First-principles data

| compound | case | theory | remark | isotropic ⁶⁹Ga hyperfine coupling [MHz] | principal ⁶⁹Ga hyperfine value (smallest in size) [MHz] | principal ⁶⁹Ga hyperfine value (middle in size) [MHz] | principal ⁶⁹Ga hyperfine value (largest in size) [MHz] |
|---|---|---|---|---|---|---|---|
| amorphous Ga-Zn oxide (Ga:Zn = 2:1) | Ga atom (neighbours O at 1.85, 1.91, 1.96 and 2.14 Å; nearest metal Ga at 2.79 Å; 1.73 Å from the defect) with the most spin in its sphere at an O vacancy (charge +1; the missing O was bonded to 2 Ga and 1 Zn; nearest metals Ga at 1.7 Å, Zn at 2.3 Å, Ga at 3.1 Å, Ga at 3.3 Å and Ga at 3.4 Å) | HSE06 on r2SCAN geometries | not checked against measurements; a learned potential made the glass; it may ionize in a larger cell; this method's Ga and In couplings were 30 to 70% too small in two measured radicals; the isotropic part lacks core polarization; this form is never the stable one in HSE06 | 3081 | 3017 | 3018 | 3209 |
| non-crystalline In–Ga–Zn oxide with [In]:[Ga]:[Zn] = 4:1:1 | Ga atom (neighbours O at 1.83, 1.90 and 1.94 Å; nearest metal In at 2.66 Å; 3.15 Å from the defect) with the most spin in its sphere at an O vacancy holding one H (charge 0; as H on metal; the missing O was bonded to 3 In; nearest metals In at 1.9 Å, In at 2.3 Å, In at 2.8 Å, In at 3.1 Å and Ga at 3.1 Å) | HSE06 on r2SCAN geometries | not checked against measurements; a learned potential made the glass; the structure isn't a minimum in HSE06; this method's Ga and In couplings were 30 to 70% too small in two measured radicals; the isotropic part lacks core polarization; this form is never the stable one in HSE06 | 1025 | 969 | 976 | 1131 |
| amorphous GaZnO_x (Ga/Zn = 5/1) | Ga atom (neighbours O at 1.82, 1.86 and 1.88 Å; nearest metal Ga at 2.67 Å; 2.57 Å from the defect) with the most spin in its sphere at an O vacancy holding one H (charge 0; as H on metal; the missing O was bonded to 2 Ga and 1 Zn; nearest metals Ga at 1.8 Å, Zn at 2.0 Å, Ga at 2.2 Å, Ga at 2.6 Å and Ga at 2.8 Å) | HSE06 on r2SCAN geometries | not checked against measurements; a learned potential made the glass; it may ionize in a larger cell; this method's Ga and In couplings were 30 to 70% too small in two measured radicals; the isotropic part lacks core polarization; this form is never the stable one in HSE06 | 1795 | 1732 | 1734 | 1920 |